Calculated properties

| formula | symmetry | case | theory | result |
|---|---|---|---|---|
| Ho2ScRu2Si3 | Cmcm | - | a search for other structures (r2SCAN, from learned potentials' guesses) | energy above this phase of the most stable alternative polymorph from a structure search 57 meV atom⁻¹ |
| NaSr15Ir8Ta8O48 | P1 | species: O2 | r2SCAN meta-GGA | O2 release energy 2.85 eV per molecule; first-step weight loss due to O2 release 1.9 % |
| ScTi2Tc2 | R-3m | - | r2SCAN meta-GGA | modulus of rigidity 67 GPa; Young's modulus E 174 GPa |
| La4MgNi | F-43m | (110) facet, spin-paired calculation | r2SCAN meta-GGA | specific surface energy 0.9 J/m^2 |